Relaxed structures from a DFT study of AlCl3 adsorbed on Al-terminated Ni2Al3(10-11)

They can include metastable forms and reference structures, such as a clean host or a free molecule. Learned potentials proposed many of the starting structures, and made any amorphous part.

A slab (Al61Cl3Ni30), relaxed in rev-vdW-DF2 with the first 50 atoms held:
94
Lattice="11.7163 0 0 -5.5533 10.3166 0 0 0 25" pbc="T T F"
Al 5.361 1.13 6
Al 1.908 3.193 6
Al -1.546 5.256 6
Al 6.716 7.32 6
Al 3.262 9.383 6
Al 2.685 0.572 6.107
Al 8.154 1.882 6.054
Al -0.769 2.635 6.107
Al 4.7 3.946 6.054
Al 7.493 4.698 6.107
Al 1.246 6.009 6.054
Al 4.039 6.762 6.107
Al -2.208 8.072 6.054
Al 0.585 8.825 6.107
Al 6.055 10.136 6.054
Ni 9.837 0.777 7.418
Ni 6.383 2.841 7.418
Ni 2.929 4.904 7.418
Ni -0.524 6.967 7.418
Ni -3.978 9.031 7.418
Ni 7.162 0.221 7.528
Ni 3.708 2.284 7.528
Ni 0.254 4.348 7.528
Ni -3.2 6.411 7.528
Ni 5.063 8.474 7.528
Al 2.598 0.427 8.839
Al -0.856 2.49 8.839
Al 7.407 4.553 8.839
Al 3.953 6.617 8.839
Al 0.499 8.68 8.839
Al 5.391 1.179 8.892
Al 8.184 1.932 8.946
Al 1.937 3.243 8.892
Al 4.73 3.995 8.946
Al -1.517 5.306 8.892
Al 1.276 6.059 8.946
Al 6.746 7.369 8.892
Al -2.178 8.122 8.946
Al 3.292 9.433 8.892
Al 6.085 10.185 8.946
Ni 7.074 0.074 10.257
Ni 3.62 2.138 10.257
Ni 0.166 4.201 10.257
Ni -3.287 6.264 10.257
Ni 4.975 8.328 10.257
Ni 0.945 1.582 10.366
Ni 9.207 3.645 10.366
Ni 5.753 5.708 10.366
Ni 2.299 7.771 10.366
Ni -1.155 9.835 10.366
Al 4.667 3.86 11.643
Al 1.196 5.925 11.638
Al -2.267 8.002 11.643
Al 2.607 0.448 11.714
Al 8.108 1.783 11.685
Al -0.834 2.526 11.749
Al 7.421 4.571 11.714
Al 3.972 6.647 11.715
Al 0.516 8.711 11.715
Al 3.322 9.483 11.733
Al 5.989 10.048 11.685
Al 5.414 1.227 11.765
Al 1.979 3.284 11.752
Al -1.5 5.363 11.752
Al 6.777 7.412 11.765
Ni 0.845 1.408 13.19
Ni 9.101 3.475 13.19
Ni 5.641 5.529 13.195
Ni 2.179 7.569 13.19
Ni -1.259 9.651 13.195
Ni 9.886 0.86 13.269
Ni 6.476 2.904 13.304
Ni 3.003 4.989 13.256
Ni -0.484 7.073 13.256
Ni -3.966 9.142 13.305
Al 1.92 3.178 14.438
Al 4.557 3.649 14.409
Al -1.566 5.26 14.438
Al 1.059 5.696 14.397
Al -2.401 7.804 14.408
Al 3.257 9.374 14.382
Al 2.754 0.656 14.455
Al 5.428 1.078 14.453
Al 7.535 4.8 14.455
Al 4.056 6.825 14.478
Al 6.638 7.355 14.453
Al 0.634 8.871 14.477
Al 8.105 1.719 14.632
Al -0.729 2.702 14.557
Al 5.935 10.015 14.632
Cl 8.311 1.826 17.003
Al -1.078 2.117 16.985
Cl 5.931 10.247 17.003
Cl -0.595 2.929 18.887

A slab (Al61Cl3Ni30), relaxed in rev-vdW-DF2 with the first 50 atoms held:
94
Lattice="11.7163 0 0 -5.5533 10.3166 0 0 0 25" pbc="T T F"
Al 5.361 1.13 6
Al 1.908 3.193 6
Al -1.546 5.256 6
Al 6.716 7.32 6
Al 3.262 9.383 6
Al 2.685 0.572 6.107
Al 8.154 1.882 6.054
Al -0.769 2.635 6.107
Al 4.7 3.946 6.054
Al 7.493 4.698 6.107
Al 1.246 6.009 6.054
Al 4.039 6.762 6.107
Al -2.208 8.072 6.054
Al 0.585 8.825 6.107
Al 6.055 10.136 6.054
Ni 9.837 0.777 7.418
Ni 6.383 2.841 7.418
Ni 2.929 4.904 7.418
Ni -0.524 6.967 7.418
Ni -3.978 9.031 7.418
Ni 7.162 0.221 7.528
Ni 3.708 2.284 7.528
Ni 0.254 4.348 7.528
Ni -3.2 6.411 7.528
Ni 5.063 8.474 7.528
Al 2.598 0.427 8.839
Al -0.856 2.49 8.839
Al 7.407 4.553 8.839
Al 3.953 6.617 8.839
Al 0.499 8.68 8.839
Al 5.391 1.179 8.892
Al 8.184 1.932 8.946
Al 1.937 3.243 8.892
Al 4.73 3.995 8.946
Al -1.517 5.306 8.892
Al 1.276 6.059 8.946
Al 6.746 7.369 8.892
Al -2.178 8.122 8.946
Al 3.292 9.433 8.892
Al 6.085 10.185 8.946
Ni 7.074 0.074 10.257
Ni 3.62 2.138 10.257
Ni 0.166 4.201 10.257
Ni -3.287 6.264 10.257
Ni 4.975 8.328 10.257
Ni 0.945 1.582 10.366
Ni 9.207 3.645 10.366
Ni 5.753 5.708 10.366
Ni 2.299 7.771 10.366
Ni -1.155 9.835 10.366
Al 8.1 1.806 11.631
Al 4.649 3.86 11.627
Al 1.206 5.925 11.631
Al -2.258 7.991 11.642
Al 6.007 10.053 11.642
Al 2.609 0.445 11.711
Al -0.852 2.512 11.707
Al 7.428 4.584 11.732
Al 3.97 6.65 11.732
Al 0.517 8.694 11.707
Al 5.413 1.213 11.763
Al 1.956 3.277 11.763
Al -1.475 5.346 11.754
Al 6.772 7.414 11.782
Al 3.307 9.488 11.754
Ni 9.893 0.866 13.244
Ni 0.829 1.405 13.2
Ni 6.426 2.901 13.232
Ni 9.065 3.451 13.238
Ni 2.963 4.969 13.232
Ni 5.641 5.52 13.198
Ni -0.472 7.058 13.243
Ni 2.196 7.554 13.239
Ni -1.254 9.649 13.2
Ni -3.927 9.115 13.252
Al 7.968 1.541 14.388
Al 4.532 3.663 14.381
Al -1.641 5.284 14.433
Al 1.034 5.683 14.388
Al -2.358 7.826 14.43
Al 3.331 9.313 14.433
Al 5.91 9.885 14.43
Al 2.708 0.61 14.472
Al 5.334 1.113 14.469
Al -0.733 2.738 14.45
Al 1.906 3.16 14.469
Al 6.718 7.322 14.518
Al 0.659 8.906 14.45
Al 7.44 4.661 14.577
Al 4.032 6.696 14.578
Cl 7.062 4.425 16.917
Cl 4.006 6.251 16.919
Al 6.325 6.663 16.933
Cl 6.799 7.448 18.849

A slab (Al61Cl3Ni30), relaxed in rev-vdW-DF2 with the first 50 atoms held:
94
Lattice="11.7163 0 0 -5.5533 10.3166 0 0 0 25" pbc="T T F"
Al 5.361 1.13 6
Al 1.908 3.193 6
Al -1.546 5.256 6
Al 6.716 7.32 6
Al 3.262 9.383 6
Al 2.685 0.572 6.107
Al 8.154 1.882 6.054
Al -0.769 2.635 6.107
Al 4.7 3.946 6.054
Al 7.493 4.698 6.107
Al 1.246 6.009 6.054
Al 4.039 6.762 6.107
Al -2.208 8.072 6.054
Al 0.585 8.825 6.107
Al 6.055 10.136 6.054
Ni 9.837 0.777 7.418
Ni 6.383 2.841 7.418
Ni 2.929 4.904 7.418
Ni -0.524 6.967 7.418
Ni -3.978 9.031 7.418
Ni 7.162 0.221 7.528
Ni 3.708 2.284 7.528
Ni 0.254 4.348 7.528
Ni -3.2 6.411 7.528
Ni 5.063 8.474 7.528
Al 2.598 0.427 8.839
Al -0.856 2.49 8.839
Al 7.407 4.553 8.839
Al 3.953 6.617 8.839
Al 0.499 8.68 8.839
Al 5.391 1.179 8.892
Al 8.184 1.932 8.946
Al 1.937 3.243 8.892
Al 4.73 3.995 8.946
Al -1.517 5.306 8.892
Al 1.276 6.059 8.946
Al 6.746 7.369 8.892
Al -2.178 8.122 8.946
Al 3.292 9.433 8.892
Al 6.085 10.185 8.946
Ni 7.074 0.074 10.257
Ni 3.62 2.138 10.257
Ni 0.166 4.201 10.257
Ni -3.287 6.264 10.257
Ni 4.975 8.328 10.257
Ni 0.945 1.582 10.366
Ni 9.207 3.645 10.366
Ni 5.753 5.708 10.366
Ni 2.299 7.771 10.366
Ni -1.155 9.835 10.366
Al 8.096 1.803 11.639
Al -2.25 7.984 11.639
Al 6.002 10.046 11.646
Al 2.614 0.442 11.707
Al -0.85 2.512 11.707
Al 4.633 3.854 11.679
Al 7.414 4.565 11.7
Al 1.198 5.907 11.679
Al 3.952 6.614 11.691
Al 0.505 8.692 11.7
Al 5.423 1.219 11.765
Al 1.963 3.286 11.784
Al -1.497 5.353 11.765
Al 6.771 7.407 11.769
Al 3.313 9.473 11.769
Ni 0.836 1.399 13.178
Ni 9.097 3.454 13.181
Ni 5.662 5.537 13.178
Ni 2.192 7.61 13.178
Ni -1.271 9.647 13.181
Ni 9.873 0.861 13.273
Ni 6.409 2.958 13.288
Ni 2.979 4.986 13.273
Ni -0.433 7.045 13.288
Ni -3.922 9.101 13.273
Al 5.256 1.185 14.443
Al 7.944 1.601 14.403
Al 7.583 4.793 14.442
Al -1.448 5.19 14.443
Al 4.079 6.828 14.426
Al -2.355 7.754 14.403
Al 0.626 8.949 14.442
Al 5.902 9.88 14.425
Al 2.702 0.614 14.469
Al -0.74 2.67 14.469
Al 1.89 3.164 14.518
Al 6.705 7.305 14.471
Al 3.254 9.366 14.471
Al 4.601 3.836 14.604
Al 1.198 5.87 14.604
Al 2.25 3.767 16.957
Cl 4.572 4.192 16.954
Cl 1.525 6.012 16.954
Cl 1.801 3.001 18.887

A slab (Al61Cl3Ni30), relaxed in rev-vdW-DF2 with the first 50 atoms held:
94
Lattice="11.7163 0 0 -5.5533 10.3166 0 0 0 25" pbc="T T F"
Al 5.361 1.13 6
Al 1.908 3.193 6
Al -1.546 5.256 6
Al 6.716 7.32 6
Al 3.262 9.383 6
Al 2.685 0.572 6.107
Al 8.154 1.882 6.054
Al -0.769 2.635 6.107
Al 4.7 3.946 6.054
Al 7.493 4.698 6.107
Al 1.246 6.009 6.054
Al 4.039 6.762 6.107
Al -2.208 8.072 6.054
Al 0.585 8.825 6.107
Al 6.055 10.136 6.054
Ni 9.837 0.777 7.418
Ni 6.383 2.841 7.418
Ni 2.929 4.904 7.418
Ni -0.524 6.967 7.418
Ni -3.978 9.031 7.418
Ni 7.162 0.221 7.528
Ni 3.708 2.284 7.528
Ni 0.254 4.348 7.528
Ni -3.2 6.411 7.528
Ni 5.063 8.474 7.528
Al 2.598 0.427 8.839
Al -0.856 2.49 8.839
Al 7.407 4.553 8.839
Al 3.953 6.617 8.839
Al 0.499 8.68 8.839
Al 5.391 1.179 8.892
Al 8.184 1.932 8.946
Al 1.937 3.243 8.892
Al 4.73 3.995 8.946
Al -1.517 5.306 8.892
Al 1.276 6.059 8.946
Al 6.746 7.369 8.892
Al -2.178 8.122 8.946
Al 3.292 9.433 8.892
Al 6.085 10.185 8.946
Ni 7.074 0.074 10.257
Ni 3.62 2.138 10.257
Ni 0.166 4.201 10.257
Ni -3.287 6.264 10.257
Ni 4.975 8.328 10.257
Ni 0.945 1.582 10.366
Ni 9.207 3.645 10.366
Ni 5.753 5.708 10.366
Ni 2.299 7.771 10.366
Ni -1.155 9.835 10.366
Al 8.104 1.796 11.641
Al 1.197 5.932 11.644
Al -2.263 7.986 11.631
Al 6.015 10.049 11.65
Al 5.436 1.23 11.721
Al -0.848 2.498 11.696
Al 4.638 3.859 11.674
Al 7.411 4.566 11.698
Al 3.959 6.631 11.717
Al 0.515 8.71 11.71
Al 2.634 0.486 11.764
Al 1.953 3.306 11.757
Al -1.496 5.344 11.776
Al 6.765 7.401 11.769
Al 3.321 9.472 11.769
Ni 0.856 1.411 13.222
Ni 9.094 3.46 13.18
Ni 5.645 5.526 13.208
Ni 2.184 7.606 13.195
Ni -1.275 9.642 13.162
Ni 9.88 0.86 13.273
Ni 6.418 2.939 13.254
Ni 2.995 4.974 13.303
Ni -0.473 7.052 13.257
Ni -3.935 9.095 13.254
Al 5.302 1.128 14.378
Al 7.959 1.614 14.408
Al -0.731 2.711 14.419
Al 7.554 4.774 14.444
Al 1.088 5.735 14.401
Al -2.367 7.788 14.416
Al 5.901 9.884 14.435
Al 1.939 3.16 14.5
Al -1.531 5.224 14.484
Al 4.06 6.83 14.47
Al 6.692 7.306 14.469
Al 0.602 8.908 14.46
Al 3.236 9.375 14.472
Al 2.686 0.495 14.607
Al 4.615 3.768 14.58
Al 3.394 1.702 16.824
Cl 4.851 3.566 16.935
Cl 1.573 3.054 17.008
Cl 3.83 0.656 18.625

A slab (Al61Cl3Ni30), relaxed in rev-vdW-DF2 with the first 50 atoms held:
94
Lattice="11.7163 0 0 -5.5533 10.3166 0 0 0 25" pbc="T T F"
Al 5.361 1.13 6
Al 1.908 3.193 6
Al -1.546 5.256 6
Al 6.716 7.32 6
Al 3.262 9.383 6
Al 2.685 0.572 6.107
Al 8.154 1.882 6.054
Al -0.769 2.635 6.107
Al 4.7 3.946 6.054
Al 7.493 4.698 6.107
Al 1.246 6.009 6.054
Al 4.039 6.762 6.107
Al -2.208 8.072 6.054
Al 0.585 8.825 6.107
Al 6.055 10.136 6.054
Ni 9.837 0.777 7.418
Ni 6.383 2.841 7.418
Ni 2.929 4.904 7.418
Ni -0.524 6.967 7.418
Ni -3.978 9.031 7.418
Ni 7.162 0.221 7.528
Ni 3.708 2.284 7.528
Ni 0.254 4.348 7.528
Ni -3.2 6.411 7.528
Ni 5.063 8.474 7.528
Al 2.598 0.427 8.839
Al -0.856 2.49 8.839
Al 7.407 4.553 8.839
Al 3.953 6.617 8.839
Al 0.499 8.68 8.839
Al 5.391 1.179 8.892
Al 8.184 1.932 8.946
Al 1.937 3.243 8.892
Al 4.73 3.995 8.946
Al -1.517 5.306 8.892
Al 1.276 6.059 8.946
Al 6.746 7.369 8.892
Al -2.178 8.122 8.946
Al 3.292 9.433 8.892
Al 6.085 10.185 8.946
Ni 7.074 0.074 10.257
Ni 3.62 2.138 10.257
Ni 0.166 4.201 10.257
Ni -3.287 6.264 10.257
Ni 4.975 8.328 10.257
Ni 0.945 1.582 10.366
Ni 9.207 3.645 10.366
Ni 5.753 5.708 10.366
Ni 2.299 7.771 10.366
Ni -1.155 9.835 10.366
Al 8.096 1.801 11.641
Al 4.667 3.855 11.645
Al 1.192 5.932 11.634
Al 6.009 10.05 11.636
Al 2.6 0.446 11.71
Al -0.845 2.51 11.704
Al 1.965 3.305 11.733
Al 7.425 4.582 11.736
Al -1.482 5.344 11.748
Al 3.969 6.631 11.696
Al -2.274 7.971 11.678
Al 0.498 8.677 11.678
Al 5.413 1.204 11.817
Al 6.762 7.414 11.767
Al 3.314 9.472 11.774
Ni 0.824 1.395 13.193
Ni 9.098 3.459 13.19
Ni 2.98 5.021 13.242
Ni 5.651 5.514 13.221
Ni -0.495 7.058 13.244
Ni 2.202 7.583 13.19
Ni -1.274 9.674 13.166
Ni 9.897 0.858 13.259
Ni 6.422 2.898 13.294
Ni -3.893 9.091 13.287
Al 8.006 1.605 14.418
Al 1.893 3.205 14.399
Al 4.495 3.648 14.407
Al -1.627 5.287 14.427
Al 1.052 5.738 14.392
Al 4.132 6.873 14.437
Al 0.637 8.902 14.395
Al 5.891 9.807 14.388
Al 2.661 0.632 14.514
Al -0.727 2.728 14.453
Al 7.499 4.675 14.522
Al 6.833 7.247 14.456
Al 3.244 9.375 14.478
Al 5.343 1.099 14.621
Al -2.233 7.947 14.618
Al 4.584 0.267 16.945
Cl 2.284 0.665 16.886
Cl -1.396 8.265 16.872
Cl 5.296 0.637 18.912
